DFT results

compound  space group  theory  remark  formation energy [eV/atom]  lab value
GaAlSeS  P3m1  rVV10  -  -0.78  -
Sn2Si5C6Ge  R3m  DFT-LDA  -  0.34  -
Sc3In2AlN6  Amm2  HSE  -  -1.07  -
HgPbGe4Se4Te2  Cm  OFR2  doubtful: it includes the strain energy of another functional's geometry  -0.18  -
Cs2WOCl5  I4mm  r²SCAN  -  -1.83  -
AgGaSe2O8  C2/m  r²SCAN  -  -0.92  -
Si5C3  I-42m  r²SCAN  -  0.04  -
KIrSe2  R-3m  r²SCAN+SOC  doubtful: it includes the strain energy of another functional's geometry  -0.76  -
MnFe6Co7  P2/m  TM  doubtful: it includes the strain energy of another functional's geometry  -0.03  -
PdCuAsO  P4/nmm  r²SCAN  doubtful  -0.36  -
scheelite-type calcium wolframate  -  r²SCAN  -  -2.88  formation enthalpy = -1641 kJ/mol (tetragonal)
Pd8Sn3Pb  Pm  PET-MAD-S 1.6 (machine-learned potential)  -  -0.46  -
Zr5Pt3  P-4m2  SCAN  doubtful: it includes the strain energy of another functional's geometry  -0.95  -
Ga4AlAs4Sb  R3m  OFR2  doubtful: it includes the strain energy of another functional's geometry  -0.35  -
Fr4RbBr5  Immm  GGA-PBEsol  -  -1.82  -
Ag2CuIn4  C2/m  r²SCAN+SOC  doubtful: it includes the strain energy of another functional's geometry  -0.03  -
NbNi8  I4/mmm  GGA-PBEsol  -  -0.15  -
Mg2Ru2P  P4/mbm  r²SCAN  -  -0.47  -
AlGa4NP4  P1  r²SCAN+D4  doubtful: it includes the strain energy of another functional's geometry  -0.56  -
LaY3Zn3Ga  R3m  DFT-LDA  doubtful: it includes the strain energy of another functional's geometry  -0.39  -
Pd2NiAu3Sn6  C2/m  MACE-MPA-0 (machine-learned potential)  -  -0.31  -
ZrSHBr  R3m  vdW-DF3-opt1  doubtful: it includes the strain energy of another functional's geometry  -1.45  -
Cs2PtF4Br2  I4/mmm  DFT-LDA  doubtful: it includes the strain energy of another functional's geometry  -1.98  -
La2Y3SbO8I2  I4mm  r²SCAN  -  -3.17  -
Y2Pt10Al3Ga  Amm2  PET-OMAD-S (machine-learned potential)  -  -1.00  -
Sc2SbSe  Pnma  HSE  doubtful: it includes the strain energy of another functional's geometry  -1.49  -
BaCaCoN2  C2/m  PET-OMat-S (machine-learned potential)  -  -0.56  -
Rb2SrZn2S4  C2/m  GGA-PBEsol  -  -1.26  -
Au3Ag3In2  P3m1  GGA-PBEsol  -  0.04  -
Sc8C4N  R-3m  HSE  -  -0.81  -
RhNi4  I4/mmm  GGA-PBEsol  -  0.05  -
Sr2MgBi2  Cmc21  r²SCAN+SOC  doubtful: it includes the strain energy of another functional's geometry  -0.94  -